Calculated properties

Within transition-state theory on r2SCAN+rVV10, the reaction Mo(CO)6 → Mo(CO)5* + CO* at a full inhibitor layer of 1-hexyne (bound by BuCCH → C6H9* + ½ H2; 5.4 per nm²) on clean W(110) (10 Pa gas pressure, 1.48 nm² cell) (remark: not checked against measurements; from a constrained structure, not a true saddle; with estimated vibrations) is found to have an Arrhenius activation energy at 250 °C, relative to the adsorbed state of 4.46 eV, a log10 of the frequency factor for reaction of the adsorbed molecule in s⁻¹ at 250 °C of 10.0, a log10(k/s⁻¹) from the adsorbed state at 250 °C of -33.0 and a decadic logarithm of the reaction probability per incident molecule at 250 °C of -46.1.

Within transition-state theory on ωB97M-V//r2SCAN+rVV10, the reaction Mo(CO)6 → Mo(CO)5* + CO on a-TiO$_2$ with an OH site density of 4.1 sites/nm² (10 Pa gas pressure, 1.46 nm² cell) (remark: r2SCAN+rVV10 missed its lab check on sticking probabilities; one patch of a glass that a learned potential made) is found to have an Arrhenius activation energy at 250 °C, relative to the adsorbed state of 1.29 eV, a log10(k/s⁻¹) from the adsorbed state at 250 °C of 0.3, a log10 of the rate constant of the reverse reaction in s⁻¹ at 250 °C of 5.6 and a decadic logarithm of the reaction probability per incident molecule at 250 °C of -10.5.